DFT results

compound  case  method  remark  result
O-precovered Mo(110) (10.7 O per nm²) with adsorbed NH2NH  1.12 nm² of surface per periodic cell  rev-vdW-DF2  the layer has a lower arrangement that the search missed  Bader charge on the adsorbate (net) -0.31 e; adsorption-induced work function shift Δφ -0.79 eV; wavenumber of the stiffest harmonic adsorbate mode 3353 cm-1
CH(O)CHCH2CHCHCH ring adsorbed on Rh(211)  -  rev-vdW-DF2  -  Bader charge on the adsorbate (net) -0.56 e; change in work function due to adsorption of one adsorbate per 1.07 nm² -0.57 eV; wavenumber of the stiffest harmonic adsorbate mode 3065 cm-1
BuNH2 adsorbed on β-Si3N4(0001) with 6.0 F and 6.0 NH per nm²  coverage 0.67 × 10¹⁴ cm⁻², molecular state  r²SCAN+rVV10  -  Bader charge on the adsorbate (net, positive for electron loss) 0.07 e; change in vacuum level on adsorption -0.40 eV
Ir(CH2CHCH2)(CH2CHCH) adsorbed on Ir(111)  -  rev-vdW-DF2  -  Bader charge on the adsorbate (net) -0.08 e; change in work function due to adsorption of one adsorbate per 1.03 nm² -1.27 eV; wavenumber of the stiffest harmonic adsorbate mode 3097 cm-1